Simulation summary

Within DFT-PBEsol, Li2CaPbCl6 (R3, No. 146) (-1.5% uniaxial strain along [0001]) is found to have a theoretical Eg^dir of 3.973 eV.
Within HSE06+D3(BJ), C4H20B4Cl2N2O6 (P-1, No. 2) (at 3 GPa) is found to have a theoretical Eg^dir of 5.334 eV, a G_VRH of 9.21 GPa, an E_Hill of 25.03 GPa and a Voigt-Reuss-Hill Poisson ratio ν_VRH of 0.359.
TiSiC2 (P63mc, No. 186) (-1.5% uniaxial strain along [11-20]) was studied in DFT-r2SCAN, where its theoretical Eg^dir equals 1.450 eV.
Li3AgSc4Se8 (P-3m1, No. 164) was studied in DFT-HSE06, where its theoretical Eg^dir equals 1.548 eV.
Within GW (G₀W₀@r2SCAN), C2N2Te3 (Pnma, No. 62) is found to have a theoretical Eg^dir of 3.113 eV.
Within HSE06+D3, C6H8N10O10 (P-1, No. 2) (+0.5% biaxial strain in the (001) plane) is found to have a theoretical Eg^dir of 3.613 eV, an energy relative to the unstrained structure of -0.099 meV per atom and an average in-plane normal stress (+ tensile, − compressive) of 0.104 GPa.
Within rSCAN, MgPbSnTe3 (P3m1, No. 156) (+3% uniaxial strain along [0001]) (remark: doubtful: the gap is so narrow that the bands may be crossed or inverted) is found to have a theoretical Eg^dir of 0.925 eV.
Ca3Ga2O6 (I4/mmm, No. 139) (+2% uniaxial strain along [100]) was studied in evGW0@r2SCAN, where its theoretical Eg^dir equals 4.493 eV and its median energy of optical excitations equals 10.86 eV.
Within HSE12s+SOC, Pb4CdS2Se3 (R-3m, No. 166) (on the lattice of Pb4MgS2Se3) is found to have a theoretical Eg^dir of 0.370 eV and a harmonic mean of the directional hole effective masses of 0.123 m_e.
Within optB88-vdW, Cs2RbTl3I6 (C2/m, No. 12) is found to have a theoretical Eg^dir of 3.029 eV.
C12H4N2Se2 (P-1, No. 2) was studied in SCAN0, where its theoretical Eg^dir equals 1.776 eV.
Sr3WS6 (C2/m, No. 12) was studied in CAM-B3LYP, where its theoretical Eg^dir equals 3.701 eV and its median energy of optical excitations equals 7.200 eV.
ordered AlP0.5As0.5 (R3m, No. 160) (-0.8% biaxial strain in the (10-10) plane) was studied in GW (G₀W₀@r2SCAN), where its theoretical Eg^dir equals 3.106 eV.
Within DD-r2SCANH, NaSnCl3 (Cm, No. 8) is found to have a theoretical Eg^dir of 5.292 eV.
Within mTASK, 2H-CuAlO2 (+0.8% uniaxial strain along [11-20]) (remark: doubtful: differences from other cells or methods may come from unequal k-meshes, smearings or other settings) is found to have a theoretical Eg^dir of 3.294 eV.
SrAsP2 (P-1, No. 2) (on the lattice of BaAsP2) was studied in B1WC, where its theoretical Eg^dir equals 1.732 eV.